Calculated properties

Compound, Space group, System, Theory, Remark, Result
spinel cadmium indate, "Fd-3m, no. 227", -, DFT (PBEsol), -, formation energy -1.5 eV per atom
RuCuAl2, P4/mmm, "(110) surface, 6.4 Å film", DFT (PBE), doubtful: it includes the strain energy of another functional's geometry, surface energy 1.6 J m-2
TiGeSi(010), "Imm2, no. 44", 5.2-Å-thick slab, MACE-MPA-0 (machine-learned potential), doubtful, surface energy 1.3 J m-2
L11 CuNi(11-20), -, 5.0-Å-thick slab, DFT (PBEsol), -, vacuum work function 4.7 eV